Computed values

We ran PET-OMat-S (machine-learned potential) on SnPd3Mg2 in No. 164 and found that its bulk modulus B_0 is 102 GPa. We ran GGA-PBEsol on InNi8Ca3 in No. 160 and found that its bulk modulus B_0 is 118 GPa. When Cu2Ag3CdMg2 in No. 21 is calculated with SevenNet-l3i5 (machine-learned potential), the bulk modulus B_0 is 82 GPa. We ran PET-MAD-S 1.6 (machine-learned potential) on Pt2GeSi2 in No. 11 and found that its bulk modulus B_0 is 129 GPa. When Pb2ZnPt3 in No. 63 is calculated with GGA-PBEsol, the bulk modulus B_0 is 121 GPa. When Cs5HF4 in No. 87 is calculated with PET-MAD-S 1.6 (machine-learned potential), the bulk modulus B_0 is 20 GPa. We ran HSE on VCu3SSe3 in No. 160 and found that its bulk modulus B_0 is 35 GPa. We ran PET-MAD-S 1.6 (machine-learned potential) on Pd4Y3Sr in No. 8 and found that its bulk modulus B_0 is 67 GPa. When Sc4C2F3 in P-3m1 is calculated with rVV10, the bulk modulus B_0 is 70 GPa. When Ti4MoC5 in R-3m is calculated with SevenNet-0 (machine-learned potential), the bulk modulus B_0 is 275 GPa. When PtLaMg2 in No. 63 is calculated with r²SCAN, the bulk modulus B_0 is 64 GPa. When Zr3AuC in Cmcm is calculated with MACE-MPA-0 (machine-learned potential), the bulk modulus B_0 is 139 GPa. We ran MACE-MPA-0 (machine-learned potential) on Ru2Cr in No. 12 and found that its bulk modulus B_0 is 260 GPa. We ran GGA-PBEsol on Rb2MgZn2Se4 in C2/m and found that its bulk modulus B_0 is 30 GPa. We ran EAM (force field) on Ag4PtCu3 in C2/m and found that its bulk modulus B_0 is 134 GPa. We ran GGA-PBEsol on Zn6AuPd2 in No. 189 and found that its bulk modulus B_0 is 131 GPa. When GaSc4GeC2 in No. 187 is calculated with MACE-MPA-0 (machine-learned potential), the bulk modulus B_0 is 84 GPa. We ran rVV10 on Zr3S2Se3Te in No. 8 and found that its bulk modulus B_0 is 32 GPa. We ran PET-OMat-S (machine-learned potential) on PtRh2Ru in No. 139 and found that its bulk modulus B_0 is 261 GPa. When Zr4Rh4In3Ga in Imm2 is calculated with GGA-PBEsol, the bulk modulus B_0 is 145 GPa. When Ru5MoTaW in No. 8 is calculated with PET-OMat-S (machine-learned potential), the bulk modulus B_0 is 263 GPa. We ran PBEsol+D3 on SrPo in No. 225 and found that its bulk modulus B_0 is 37 GPa. When B2 RhY is calculated with GGA-PBEsol, the bulk modulus B_0 is 122 GPa. When InAgTeSe in No. 4 is calculated with MACE-MPA-0 (machine-learned potential), the bulk modulus B_0 is 36 GPa. When AlGa2In2As5 in No. 119 is calculated with GGA-PBEsol, the bulk modulus B_0 is 64 GPa. When Rh8RuOs in No. 10 is calculated with SevenNet-0 (machine-learned potential), the bulk modulus B_0 is 251 GPa. We ran MACE-MPA-0 (machine-learned potential) on CuPdHf in No. 123 and found that its bulk modulus B_0 is 141 GPa. When AlScY2O6 in No. 148 is calculated with MACE-MPA-0 (machine-learned potential), the bulk modulus B_0 is 143 GPa. When Cu4NiCo in No. 8 is calculated with GGA-PBEsol, the bulk modulus B_0 is 186 GPa. When Sr3BaSi8 in No. 164 is calculated with r²SCAN, the bulk modulus B_0 is 60 GPa. When AlSiSe in No. 12 is calculated with r2SCAN+rVV10, the bulk modulus B_0 is 39 GPa. When IrRu5Ti6 in No. 71 is calculated with MACE-MPA-0 (machine-learned potential), the bulk modulus B_0 is 227 GPa.